{"compound": "corundum-type Rh2O3", "method": "MACE-MPA-0 (machine-learned potential)", "formation energy per atom [eV/atom]": -0.8, "experimental value": "Rh2O3 (phase not stated): formation enthalpy = -91.5 kcal/mol, or -0.794 eV/atom (298 K)"}
{"compound": "MoW4(010)", "space_group": "Fmmm", "system": "6.7 Å thick layer", "method": "revPBE", "electron work function [eV]": 4.5}
{"compound": "Pd2Rh", "system": "(0001) slab, ~14 Å thick ({111} of the parent cubic lattice), outermost Pd replaced by Ni", "method": "r²SCAN+rVV10", "theoretical band gap [eV]": 0.0}
{"compound": "CSi3", "space_group": "Pm", "system": "arsenic at the silicon position (site 9 of 9), substitution level 1/18", "method": "optB86b-vdW", "remark": "doubtful: it includes the strain energy of another functional's geometry", "energy of substitution [eV]": 1.2}